First-principles data

MgCdZn2O4 (magnesium cadmium zinc oxide) (Pm, no. 6) | HSE06@PBE | computed smallest direct gap: 2.305 eV